DFT results

Calculations on Ti2Pt9Sn (P4/mmm) with r²SCAN yield a mean Bader basin volume (Ti) of 8.8 Å³, a mean Bader basin volume (Pt) of 17.2 Å³ and a mean Bader basin volume (Sn) of 13.8 Å³. With r²SCAN, we obtain for NiPt<sub>8</sub>Cu<sub>2</sub> (C2/m) a mean Bader basin volume (Ni) of 9.9 Å³, a mean Bader basin volume (Pt) of 15.9 Å³ and a mean Bader basin volume (Cu) of 10.2 Å³. With r²SCAN, we obtain for Cr2CoB2 (Immm) a mean Bader basin volume (Cr) of 8.9 Å³, a mean Bader basin volume (Co) of 10.3 Å³ and a mean Bader basin volume (B) of 8.0 Å³. With r²SCAN, we obtain for La<sub>2</sub>AgGaS<sub>5</sub> (Cmc2<sub>1</sub>) a mean Bader basin volume (Ag) of 18.6 Å³, a mean Bader basin volume (La) of 20.7 Å³, a mean Bader basin volume (Ga) of 12.1 Å³ and a mean Bader basin volume (S) of 25.6 Å³.